Computed values

Crystal	Symmetry	Theory	Calculated density [g/cm³]	Signed distance to the hull of all other phases (positive above) [meV/atom]	Total DOS at the Fermi energy [per eV per atom]
hexagonal NdPt3B2	P6/mmm	r2SCAN	14.41	230	0.52